Within r2SCAN, Y₄B (Cmcm) is found to have a formation energy of -0.15 eV per atom.